First-principles data

[DFT-PBEsol] IrInO4 (I4_1md), neutral In vacancy, 24-atom supercell, elemental reference states: formation enthalpy = 5.7 eV
[mBEEF] Zr3S2Se4, neutral S-on-Se antisite defect (site 2 of 2) in a sheet, 27-atom supercell, elemental reference states (remark: doubtful: it includes the strain energy of another functional's geometry): formation enthalpy = -0.4 eV
[DFT-r2SCAN] Hf4NbC2N3 (Cm), neutral Hf vacancy (site 4 of 4), 30-atom cell, from the pure elements: formation enthalpy = 3.6 eV
[DFT-PBEsol] Hf2ZrCr2N5 (R-3m), neutral N interstitial, 40-atom cell, from the pure elements: formation enthalpy = 1.4 eV
[r2SCAN+rVV10] Cd4S3Te (P-4m2), neutral Te vacancy, 32-atom cell, from the pure elements (remark: doubtful: it includes the strain energy of another functional's geometry): formation enthalpy = 2.8 eV
[SevenNet-l3i5 (machine-learned potential)] Pd12CuSn6 (R-3), neutral Sn vacancy, 38-atom supercell, elemental reference states: formation enthalpy = 2.2 eV
[r2SCAN+SOC] Ti2Te (I4/mmm), neutral Ti vacancy, titanium-rich, 27 atoms/cell (remark: doubtful: it includes the strain energy of another functional's geometry): formation enthalpy = 1.0 eV
[DFT-PBEsol] Ba3PdSn3 (P-1), neutral interstitial H atom, 28-atom supercell, elemental reference states: formation enthalpy = -0.3 eV